Simulation summary

crystal; space group; system; theory; remark; result
MgCd5S2Te4; Cm; neutral interstitial Mg, 24-atom supercell, elemental reference states; r2SCAN+SOC; doubtful: it includes the strain energy of another functional's geometry; formation enthalpy 0.76 eV
zirconium monotelluride (ZrTe); P-6m2; Na on the Zr site, 1 in every 18 substituted; r²SCAN; -; DOS within ~0.4 eV of EF 0.390 states/eV per atom
(001)-oriented Ca2AgGaN surface; P2_1/m; thickness t = 14.7 Å; N12; doubtful: it includes the strain energy of another functional's geometry; surface energy 0.59 J/m^2
BaAuGa2; -; (001) thin film, approximately 14 Å thick, indexed in the ordered unit cell, with In on the outermost Ga sites; GGA-PBEsol; -; DOS within ~0.2 eV of EF 0.648 states/eV per atom
ordered Cd0.5Hg0.5Te; P2_1/c; -; HSE06+D3(BJ); -; "calculated lowest direct bandgap 1.227 eV; harmonic mean of the directional hole effective masses 0.272 m_0"
(110)-oriented Hf2FeCu surface; Fm-3m; thickness t = 8.9 Å; r2SCAN+rVV10; -; net magnetic moment μ 0.06 μ_B/atom
Co4NiIn5; P4/mmm; -; LDA; -; calculated band gap 0.00 eV
Ni4Au3; I4/mmm; (101) surface, 8.2 Å film; PET-OMat-S (machine-learned potential); -; surface energy 1.42 J/m^2
TiTaCo4Pt2; Pmm2; -; r2SCAN+rVV10; doubtful; "DOS within ~0.4 eV of EF 0.474 states/eV per atom; electron spin polarization in an energy window around EF -73.17 %; maximum atom-resolved spin moment 1.392 μ_B"
Y5Ir4In; P4/mmm; (110) surface, 7.1 Å film; N12; doubtful; DOS within ~0.2 eV of EF 0.548 states/eV per atom
Cu3SnSb; P21/m; -; optB88-vdW; -; DOS within ~0.4 eV of EF 0.365 states/eV per atom
AuAg5In2; Pbam; Cd on the Ag site (site 3 of 3), 1 in every 20 substituted; r²SCAN; -; DOS within ~0.4 eV of EF 0.275 states/eV per atom